First-principles data

Crystal; Symmetry; Theory; Remark; Result
DyRh3B2; P6/mmm, no. 191; DFT-r2SCAN; -; "mean Bader atomic volume of dysprosium 15.0 Å³; mean Bader atomic volume of rhodium 15.8 Å³; mean Bader atomic volume of boron 7.8 Å³"
Rb2Li2CeTe4; C2/m, no. 12; r2SCAN+rVV10; -; "magnitude of the Li quadrupole coupling constant 0.030 MHz; highest Li NQR frequency 0.015 MHz"
Rb2SrTa2O7; I4/mmm, no. 139; DFT-r2SCAN; -; "K/G 1.82; v_l 5.00 km/s; transverse wave speed c_T 2.82 km/s; mean sound velocity v_m 3.14 km/s; θ_Debye 378 K; κ_ph,min 0.97 W/(m K)"
Bi2CuO3(SO4); C2/c, no. 15; r2SCAN+U; -; "magnitude of the S quadrupole coupling constant 1.62 MHz; highest S NQR frequency 0.921 MHz"
diarsenic trioxide; C2, no. 5; r2SCAN+rVV10; -; "electron effective mass along b 0.68 m0; conduction-band effective mass at 9° from the c axis 1.4 m0; effective mass of electrons at an angle of 9° to the normal of the (100) plane 3.4 m0"
Cs2NaV3F12; R-3, no. 148; r2SCAN+U; -; calculated minimum direct energy gap 1.79 eV
Ba2MgAu3Zn4; P-4m2; DFT-r2SCAN; -; "interband imaginary permittivity ε″ at 3 eV 8.2; interband imaginary permittivity ε″ at 5 eV 5.6"
Sc3CuIn3Si2; P-62m, no. 189; DFT-r2SCAN; -; density of states at the Fermi energy 0.47 per eV per atom
TiFe2Ir; F-43m, no. 216; DFT-r2SCAN; -; bulk modulus K 200 GPa
iridium(VI) oxide; P6_322, no. 182; DFT-r2SCAN; -; "T_vis of a 10 nm film 39 %; bandwidth of hyperbolic dispersion 0.00 eV; mean imaginary dielectric constant ε₂ due to interband transitions at wavelengths of 800 to 2500 nm 36"
Sr5Pt2Ag; I4/mcm, no. 140; DFT-r2SCAN; -; "bare Drude plasma energy 2.41 eV; smallest principal value of unscreened ħω_p 2.21 eV; lowest bulk plasmon energy 5.33 eV; −ε_1/ε_2 at 633 nm 0.50; solar absorptance α_s (opaque) 44 %; T_vis of a 10 nm film 43 %"
La3SmN4; P2/c, no. 13; DFT-r2SCAN; -; "effective electron mass m*_e (∥ [10−1]) 0.21 m0; effective electron mass m*_e (∥ [101]) 0.33 m0; electron effective mass along b 0.56 m0"
Na2Sr7Al6F34; C2/m; r2SCAN shifted to the HSE06 gap; -; "threshold energy for direct absorption of 1 per micrometer 9.76 eV; calculated onset energy in excess of the band gap E_g 0.23 eV; threshold energy for direct absorption of 10 per micrometer 10.66 eV; direct contribution to the absorption coefficient at 589 nm 0.00 per μm; photovoltaic efficiency limit of a 0.5 μm film from direct optical transitions 0.0 %"
InPS4; P2_1/c, no. 14; r2SCAN+rVV10; -; "V_zz at the In nucleus 11.8 ×10²¹ V/m²; asymmetry parameter of the electric field gradient at In 0.35; magnitude of the In quadrupole coupling constant 221 MHz; highest In NQR frequency 36.5 MHz; V_zz at the P nucleus 0.64 ×10²¹ V/m²; asymmetry parameter of the electric field gradient at P 0.21"
TaRuAu; I4mm, no. 107; DFT-r2SCAN; -; "shortest Ta–Ru bond length 2.64 Å; shortest Ru–Au bond length 2.82 Å"
KSrAsCl6; P312, no. 149; r2SCAN+rVV10; -; ΔH_f -1.81 eV/atom
Y4AuO7; C2/m, no. 12; DFT-r2SCAN; -; "450 nm reflectance 16 %; 550 nm reflectance 12 %; 633 nm reflectance 10 %; 650 nm reflectance 10 %"
Tb2OSeF2; P6_3/m, no. 176; DFT-HSE06; 4f levels left out; calculated minimum direct energy gap 3.83 eV
K2ZnGeTe4; I-42m, no. 121; r2SCAN+rVV10; -; effective mass of electrons 0.32 m0
vanadium(III) oxyfluoride; C2, no. 5; r2SCAN+U; -; "depth of the other spin channel's band edge below the valence band maximum 2.32 eV; CBM offset between the two spin channels 1.43 eV"
La3Co2Zn4; C2/m, no. 12; DFT-r2SCAN; -; "number of electrons in occupied 3d states per Zn atom 9.9; centre of gravity of the occupied Zn 3d states with respect to the Fermi energy -7.34 eV"
Zr2Ge; I4/mmm, no. 139; DFT-r2SCAN; -; "real part ε_1 of the complex permittivity for 633 nm light -0.01; ε″(633 nm) 22"
AgSeF5; Cc, no. 9; DFT-r2SCAN; -; "hydrostatic pressure coefficient of the energy gap 180 meV/GPa; calculated V(dE_g/dV) -2.69 eV; calculated dE_g^dir/d ln V -2.69 eV; bulk modulus 15.0 GPa"
Y2Sc3Pt2; C2/m, no. 12; DFT-r2SCAN; -; ΔH_f -0.84 eV/atom